Calculated properties

LDA on r²SCAN+rVV10 geometries gives an MFM capacitor at V = 0 (film: Pca21 Hf0.5Zr0.5O2 (001), both electrodes: Mo (110)) (8 cation planes thick, ordered alloy, bcc Mo strained to fit the film, abrupt single-domain model, polarization counted from cubic fluorite, with Ti in place of all the outermost cations at its top interface, polarized toward the top interface) (remark: not checked against measurements) a change in electron barrier height at the top interface relative to the stoichiometric interface of 0.66 eV. r²SCAN+rVV10 predicts that the short-circuited Rh/o-Hf0.5Zr0.5O2/Rh heterostructure (polar Pca2_1 phase, all layers (111)-oriented) (6 cation planes thick, ordered alloy, fcc Rh strained to fit the film, abrupt single-domain model, polarization counted from cubic fluorite, with 1/2 O added and 1/2 H added for each outermost cation at its top interface, polarized toward the top interface) (remark: not checked against measurements) has a change in electron barrier height at the top interface relative to the stoichiometric interface of 0.39 eV.